Formula, Symmetry, Theory, Minimum optical phonon frequency ω_min at the Γ point (imaginary modes negative) [1/cm]
orthorhombic CdZn₄S₃Te₂, Imm2, hybrid DFT (HSE06), 38.75
tetragonal Ag₂CdI₄, I4̄2m, BEEF-vdW, 28.19